| Crystal | Space group | System | Method | Result |
|---|---|---|---|---|
| SnSi₂Ge₃ | No. 44 | - | GGA-PBEsol | energy of formation 0.04 eV/atom |
| Ba₃SrZr₂Sn₂O₁₂ | No. 107 | - | MACE-MPA-0 (machine-learned potential) | energy of formation -2.85 eV/atom |
| Nb2VMoO6 | R3 | - | GGA-PBEsol | density 6.665 g/cm³; mean distance to the nearest neighbour 2.020 Å; lattice constant a 4.839 Å; lattice constant c 15.80 Å; mean distance from V to its 6 nearest neighbours 2.023 Å; mean distance from Nb to its 6 nearest neighbours 2.085 Å |
| ilmenite-type ZnTiO3 | R-3 | neutral O interstitial, 40-atom cell | r2SCAN meta-GGA | largest shift of a host atom 0.618 Å |
| CuO | P42/mmc | neutral O interstitial, 32-atom cell | GGA-PBE | largest shift of a host atom 0.689 Å |
| Ga₂Al₃AsSb₄ | No. 160 | (112̄0) face, 4.3 Å thick | GGA-PBEsol | electron affinity 3.80 eV |
| SnGeC₂ | - | neutral missing C atom (VC) (next to 2 Ge and 1 Sn) in a sheet, 32-atom host supercell | GGA-PBE | electron affinity 3.91 eV |
| Ga₅AlAs₆ | No. 156 | neutral Al self-interstitial (Alᵢ), 36-atom host supercell | GGA-PBEsol | calculated widest gap near the Fermi level 0.514 eV; calculated gap between filled and empty levels 0.000 eV |
| Pt₃CoSi₄ | No. 36 | - | r2SCAN meta-GGA | density of states within about 0.4 eV of the Fermi level 0.229 states/eV per atom |
| KLaHfTiO₆ | No. 216 | - | rSCAN | volume 12.8 Å³/atom |
| orthorhombic cadmium stannate | - | (010) face, 14.9 Å thick | HSE06@PBE | calculated smallest direct gap 1.928 eV |
| Hg₂SSe | No. 8 | (010) face, 6.4 Å thick | GGA-PBE | electron affinity 4.36 eV |